Calculated properties

With r2SCAN+U, we obtain for Bi2MnScO6 in C2/c a D<sub>calc</sub> of 7.80 g/cm3 and an energy relative to competing phases of 33 meV/atom.
With the study of adsorption in HSE06+D4 (starting from r2SCAN's structures), we obtain for a (112)-oriented surface of CaCu<sub>2</sub>Ga<sub>2</sub> in I4/mmm, No. 139 a sulfur adsorption energy E<sub>ads</sub> at the HSE06-D4 level of -1.80 eV.
With r²SCAN, we obtain for GdNi<sub>4</sub>In in F-43m, No. 216 a bulk modulus B<sub>0</sub> of 144 GPa.
With r²SCAN, we obtain for the (40-3) surface of Pd8Au3 in C2/m an electron work function of 5.20 eV.
With GGA-PBEsol, we obtain for a (103)-oriented surface of Sc<sub>3</sub>Bi<sub>2</sub>S in Immm, No. 71 an E<sub>surf</sub> of 0.50 J m⁻².
With r²SCAN, we obtain for a (10-10)-oriented surface of D019 ZrNi<sub>3</sub> (spin-paired calculation) an electron work function of 3.86 eV.
Calculations on a (30-31)-oriented surface of GdPt<sub>2</sub>Zn<sub>3</sub> in P6/mmm, No. 191 with r²SCAN yield an electron work function of 3.87 eV.
Calculations on ordered GaSb<sub>0.25</sub>P<sub>0.75</sub> in Amm2, No. 38 with HSE yield a computed direct gap E<sub>g</sub>^dir of 0.86 eV and a computed electronic band gap E<sub>g</sub> with SOC included of 0.79 eV.
Calculations on a neutral O vacancy in CsCu3O2 in P-3m1 (O-rich) with r²SCAN yield a formation enthalpy of 3.39 eV.
With HSE06 with spin-orbit coupling where it matters, at 300 K, we obtain for CdIn<sub>4</sub>As<sub>4</sub>Se in R3m, No. 160 a valence-band DOS effective mass m<sub>d</sub>* from HSE06 of 0.41 m0.
With r²SCAN, we obtain for Y3CoRh in P21/m (remark: the magnetic order is undecided) a net magnetic moment μ of 0.00 μB per atom.
Calculations on the (331) surface of Pt2ZnAl in Fm-3m with r²SCAN yield an electron work function of 4.78 eV.
Calculations on HfTaN in P4/nmm (no spin) with r²SCAN yield a formation enthalpy of -1.23 eV per atom.
With r²SCAN, we obtain for CaLaCoNbO<sub>6</sub> in Pc, No. 7 a V/N of 12.3 Å³ per atom.
With RPBE, we obtain for the (001) surface of Zr2CuGe2 in C2/m (slab: large) a RPBE adsorption energy of O of -1.22 eV, an E<sub>ads</sub> of H<sub>2</sub>O (RPBE) of -0.52 eV and a ΔE(*O) − ΔE(*H<sub>2</sub>O) (GGA-RPBE) of -0.69 eV.
Calculations on Cd<sub>i</sub> in MgIn<sub>2</sub>SnAs<sub>4</sub> in I-42m, No. 121 with a hydrogen-like model (on r2SCAN+rVV10's band mass) (remark: a hydrogen-like estimate) yield a donor CTL below the CB minimum of 0.01 eV and a deepest defect transition level, from the nearer of the VBM and CBM of 0.02 eV.